Computed values

According to HSE06+D3, MgCdI4 (space group R-3m, No. 166) has a calculated VBM–CBM gap of 3.31 eV.
According to r2SCAN+rVV10, Ta2Fe2SnTe (space group P-4m2, No. 115) has a calculated density of 11.63 g/cm^3, an energy relative to competing phases of 96 meV per atom and a cohesive energy of the solid of 5.51 eV per atom.
At the r2SCAN+rVV10 level, RbTlCdTe3 (space group Cc, No. 9) shows a magnetic moment per atom of 0.00 Bohr magnetons per atom.
At the GGA-PBEsol level, LiZrSe2(100) (space group I41/amd, No. 141) shows a specific surface energy of 0.50 J/m^2.